DFT results

Q: What does DFT-PBE give for O3SrZr (No. 74)?
A: The energy relative to the Pm-3m phase is -41.73 meV atom⁻¹.

Task: estimate the PET-OMat-S (machine-learned potential) result for FeMnPd6 (No. 123) (ε_biax = -1.5% in the (001) plane).
Answer: volume per atom 15 Å³/atom